First-principles data

## ScIn2N3 [P3m1], (11-20) surface, 3.5 Å film
hybrid DFT (HSE06) results
E_surf: 1.32 J/m²

## Pb3S2Br2 [C2/m]
hybrid DFT (HSE06) results
theoretical direct gap Eg,dir: 2.099 eV

## trigonal Ru2Ba3LiO9 [P-3m1, no. 164], neutral V_Ba defect (site 2 of 2), 30 atoms/cell
mBEEF results
DOS within ~0.4 eV of EF: 0.651 states/eV per atom

## orthorhombic Ga3Co5 [Cmmm, no. 65], Cd_Ga defect (8-fold site), 1 out of 12
MACE-MPA-0 (machine-learned potential) results
substitution energy: 1.80 eV

## tetragonal SnGe [P-4m2, no. 115], As_Ge defect (next to 2 Ge and 2 Sn), 1 out of 16
r2SCAN+rVV10+SOC results
DOS within ~0.4 eV of EF: 0.135 states/eV per atom

## hexagonal FeZr5Sb3 [P63/mcm, no. 193]
DFT (r2SCAN) results
DOS within ~0.4 eV of EF: 0.603 states/eV per atom
spin polarization around the Fermi energy: 5.24 %
max. atomic spin moment ms: 2.435 Bohr magnetons

## orthorhombic InCu10La [Pmmm, no. 47], Pt_Cu defect (site 3 of 5), 1 out of 20
DFT (r2SCAN) results
DOS within ~0.4 eV of EF: 0.396 states/eV per atom

## MgNiN [P4/mmm], (110) surface, 11.0 Å film
DFT (LDA) results
electron work function: 4.26 eV

## hexagonal AlHf4C2Se [P-6m2, no. 187], (11-20) surface plane, thickness t = 8.3 Å
DFT (r2SCAN) results
⟨dNN⟩: 2.322 angstrom
height difference between the highest and lowest nuclei in the film: 7.703 angstrom
shortest interatomic distance: 2.164 angstrom

## orthorhombic Cu2NiSc3 [Cmmm, no. 65], neutral Sc_Cu defect, supercell size: 24 atoms, reference: pure elements
DFT (PBEsol) results
E_f: 1.64 eV

## AuNi3Sn3 [Cm]
DFT (PBEsol) results
formation energy: -0.21 eV per atom

## CaV3O8 [C2/m], (110) surface, 9.3 Å film
r2SCAN+rVV10 results
E_vac − E_VBM: 5.64 eV

## hexagonal Ag2LaMg [P63/mmc, no. 194], (10-10) surface plane, thickness t = 4.2 Å
TM results
DOS within ~0.2 eV of EF: 0.933 states/eV per atom

## triclinic Ru5V [P1, no. 1]
DFT (r2SCAN) results
a-axis lattice constant: 2.708 angstrom
b-axis lattice constant: 5.042 angstrom
length of lattice vector c: 6.340 angstrom
ρ_calc: 11.40 g/cm^3
⟨dNN⟩: 2.627 angstrom
average nearest-neighbor distance around V (CN = 12): 2.670 angstrom

## monoclinic Pt6IrFe [C2/m, no. 12], Co_Fe defect, 1 out of 4
hybrid DFT (HSE06) results
DOS within ~0.4 eV of EF: 0.510 states/eV per atom
spin polarization around the Fermi energy: -0.45 %
cell spin magnetic moment: 19.18 Bohr magnetons
max. atomic spin moment ms: 3.807 Bohr magnetons

## trigonal Al2Se3 [P3m1, no. 156]
rVV10 results
directionally averaged hole effective mass (harmonic mean): 0.614 m_0

## monoclinic GaPt2Si [P21/m, no. 11]
PET-MAD-S 1.6 (machine-learned potential) results
remark: without LO-TO splitting
highest Γ-point phonon frequency: 359 cm^-1

## trigonal Ga2Pd2ScY [P-3m1, no. 164]
PET-OMAD-S (machine-learned potential) results
remark: without LO-TO splitting
highest Γ-point phonon frequency: 228 cm^-1

## trigonal Al3GaN2P2 [P3m1, no. 156], Zn_Ga defect, 1 out of 4
hybrid DFT (HSE06) results
remark: doubtful: it includes the strain energy of another functional's geometry
substitution energy: 0.39 eV

## trigonal SnThI6 [P-31c, no. 163], Y_Th defect, 1 out of 4
PET-OMat-S+D3(BJ) (machine-learned potential) results
substitution energy: 0.32 eV

## rhombohedral Zn2SrBa [R3m, no. 160], neutral V_Zn defect (site 1 of 2), 28 atoms/cell
HSE12s results
DOS within ~0.4 eV of EF: 0.885 states/eV per atom

## triclinic GeSiC [P1, no. 1], neutral H_i defect, 48 atoms/cell
vdW-DF3-opt2 results
DOS within ~0.4 eV of EF: 0.107 states/eV per atom

## orthorhombic RuNb5 [Cmmm, no. 65]
OFR2 results
DOS within ~0.4 eV of EF: 0.849 states/eV per atom

## hexagonal Rh3Ta4 [P6/mmm, no. 191], neutral V_Ta defect (15-fold site), 28 atoms/cell
DFT (r2SCAN) results
mean outward relaxation of the nearest neighbours around the defect: 0.036 angstrom
largest displacement of a host atom: 0.155 angstrom